Computed values

| formula | space group | case | functional | remark | result |
|---|---|---|---|---|---|
| HfZrO4 | No. 7 | W replacing Hf complexed with C replacing O, polar orthorhombic phase, Hf and Zr in alternate (001) planes, charge -1, spin 1/2, on the O site with 1 Hf and 2 Zr at a mean 2.11 Å, about C1 symmetry, nucleus: W with 1 C at 1.79 Å and 5 O at 2.02 to 2.35 Å, part of the defect and with the most spin | hybrid DFT (HSE06) | - | Voronoi spin population of the atom 0.829 electrons; net s-electron spin within the atom's projector augmented-wave sphere 0.051 electrons; l = 1 component of the spin population in the atom's PAW sphere 0.002 electrons; d-orbital spin population in the atom's PAW sphere 0.782 electrons; f-projected spin magnetization within the atom's PAW sphere -0.001 electrons |
| c-Si | - | substitutional Ag, charge +1, spin 1, about Cs symmetry, nucleus: Si with 3 Si at 2.33 to 2.36 Å and 1 Ag at 2.47 Å, 4.12 Å from the atom with the most spin, mean of 2 alike | DD-PBE0 on HSE06 geometries | the ground state is unsure | Voronoi spin population of the atom 0.247 electrons |
| 4H-SiC | P63mc | Cl on C's site next to Mg on Si's site, 4H polytype, charge 0, spin 1/2, on the hexagonal site of C and the quasi-cubic site of Si, about C1 symmetry, nucleus: Si with 3 C at 1.83 Å, 1 Cl at 2.47 Å and 3 Si at 2.61 to 2.64 Å, with the most spin | DD-PBE0 on HSE06 geometries | - | Voronoi spin population of the atom 0.311 electrons |
| m-HfO2 | - | Sc replacing Hf, charge +1, spin 1, about C1 symmetry, nucleus: Hf with 7 O at 2.04 to 2.24 Å, 2.16 Å from the atom with the most spin | DD-PBE0 on HSE06 geometries | a lower, rearranged state exists | Voronoi spin population of the atom -0.011 electrons |